Computed values

crystal  case  method  remark  result
bare, unpassivated (110) GaAs  surface Ga atom (bonded to 3 As, and to N of the adsorbate; 0.2 Å below the adsorbate-free surface's top heavy atom) beside intact adsorbed SiH(NMe2)3, at a coverage of 0.74/nm²  PBEsol ΔSCF on r²SCAN+rVV10 geometries  its lab check passed, but had no case like this; its calibration, in a metal, may not carry over  binding energy Eb of the gallium 2p3/2 level with respect to the vacuum level of the surface without adsorbates (calibrated to one measured line) 1121.72 eV
Li interstitial in a-W4N  initially placed in the largest voids and relaxed, averaged over sites  PBEsol on r²SCAN geometries  not checked against measurements; a learned potential made the glass  solution energy with respect to elemental bulk Li 0.12 eV
Pd interstitial in a-Ti38B25N37  initially placed in the largest voids and relaxed, averaged over sites  r2SCAN  a learned potential made the glass  Bader charge of Pd at the transition state of the easiest hop -0.40 e; volume of the Bader basin of Pd at the easiest hop's saddle 18.3 Å^3; on-site magnetic moment of palladium at the saddle point of the lowest-activation-energy hop 0 μ_B; d_min(Pd–X), X = any atom, at the lowest-energy-barrier saddle point 2.13 Å
one sulfur atom incorporated substitutionally on the titanium sublattice 1.0 Å beneath the C49-TiSi2(021) surface terminated by silicon  cell axes a < c < b, S moves off the lattice site on relaxation  RPBE on rescaled rev-vdW-DF2 geometries  the same calculation in rev-vdW-DF2 missed its lab check on pure metals; the real surface would probably be partly covered by its own adatoms; metastable, as the impurity lies lower away from the site  formation energy of substitutional S on the Ti site relative to H2S(g) − H2(g) and Ti(s) 2.19 eV
3C-SiC (F-43m) with V on 3.12% of the C sites (1.5×10²¹ cm⁻³)  periodic array of neutral dopants, at the undoped r2SCAN lattice, site symmetry 3m, no spin-orbit coupling  HSE06 on r²SCAN geometries  not checked against measurements; the valence band edge is ill-defined  average energy of the spin-minority V d-derived level within the conduction band, referenced to the valence-band maximum 4.09 eV; lower edge of the minority-spin V d resonance in the conduction band relative to the valence band maximum 3.96 eV; top of the minority-spin-channel V d band inside the conduction band, referenced to the VBM 4.20 eV; occupancy of the minority-spin V d level in the conduction band 0.0 %; fraction on the vanadium atom of the minority-spin V d level in the conduction band 42 %
surface of amorphous InGaZnO4, initially bare, with 7.7 HF per nm² added  recoil ejection of H2O from the surface, T = 0 K, supercell area 1.16 nm², outward normal recoil of the whole H2O species, with its O atom 0.65 Å deeper than the topmost atom and 1 O–Zn bond to the surface  r²SCAN molecular dynamics  not checked against measurements; may be off, as the trajectory didn't conserve energy well; a learned potential made the glass  estimated residual outward kinetic energy of H2O after escape, for a recoil energy of 1.765 eV 0.09 eV
quartz-type germanium(IV) oxide  Y–Y complex (YGe–YGe), charge -1, spin 1/2, about C1 symmetry, nucleus: Y with 7 O at 2.09 to 3.01 Å, part of the defect, 4.74 Å from the atom with the most spin  HSE06  this charge is never the stable one  net unpaired spin inside the atomic Voronoi polyhedron 0.002 electrons; p-projected spin magnetization within the atom's PAW sphere 0.002 electrons; integrated d spin density inside the atomic PAW sphere 0.002 electrons
NH2 on Cp-precovered Rh(211) (1.7 Cp/nm²)  A = 1.78 nm²  RPBE//rev-vdW-DF2  the same calculation in rev-vdW-DF2 missed its lab check on clean surfaces; the search may have missed a lower arrangement of the layer; the clean surface's cell may differ in width  weakening of adsorption relative to the clean surface (positive if weaker) 0.10 eV